First-principles data

With r²SCAN ΔSCF, we obtain for an O atom (neighbours Zn at 1.88 Å (which has 3 O), Ga at 1.94 Å (4 O), Zn at 2.13 Å (5 O), Zn at 2.15 Å (4 O); 2.12 Å from the defect) at an O vacancy (charge +2; the missing O was bonded to 4 Zn; nearest metals Zn at 1.9 Å, Zn at 2.0 Å, Zn at 2.3 Å, Zn at 2.4 Å and Ga at 2.9 Å) in Ga-Zn-O in the amorphous phase (Ga:Zn at. ratio 1:5) (remark: not checked against measurements; a learned potential made the glass; without the cell's charged background, about 0.2 eV higher per unit of positive charge) an O 1s chemical shift in binding energy, referenced to the average of all O sites in the defect-free film of 0.56 eV.
Calculations on an O atom (neighbours Ga at 1.89 Å (which has 5 O), Ga at 1.91 Å (4 O), In at 2.20 Å (5 O); 2.2 Å from the defect) at an O vacancy holding one H (charge +1; as H on metal; the missing O was bonded to 3 Ga; nearest metals Ga at 1.9 Å, Ga at 2.1 Å, Ga at 2.4 Å, Ga at 3.4 Å and Ga at 3.6 Å) in amorphous In-Ga oxide (In:Ga = 1:5) with r²SCAN ΔSCF (remark: not checked against measurements; a learned potential made the glass; includes a lasting rearrangement of the glass; without the cell's charged background, about 0.2 eV higher per unit of positive charge) yield an O 1s chemical shift in binding energy, referenced to the average of all O sites in the defect-free film of 0.19 eV.
Calculations on an O atom (neighbours In at 2.14 Å (which has 6 O), In at 2.14 Å (5 O), Zn at 2.15 Å (5 O), In at 2.25 Å (6 O)) in In-Zn-O in the amorphous phase (In:Zn at. ratio 5:1) (no defects, quench #6) with r²SCAN ΔSCF (remark: not checked against measurements; a learned potential made the glass) yield an O 1s chemical shift in binding energy, referenced to the average of all O sites in the defect-free film of 0.01 eV.
With HSE06 ΔSCF on r²SCAN+rVV10 geometries, we obtain for an O atom (bonded to H and C, and to Hf of the surface; donating an H bond to O) of intact adsorbed MeOH on hydroxylated monoclinic HfO2(001), with 7.6 bridging OH per nm² (coverage 0.95 per nm²) (remark: not checked against measurements) an O 1s core-level shift relative to O bonded to H and C in gas-phase methanol of -0.31 eV.